Calculated properties

DFT-r2SCAN gives the rubidium potassium sodium antimonide RbKNaSb (F4̄3m) a theoretical smallest direct gap of 1.323 eV.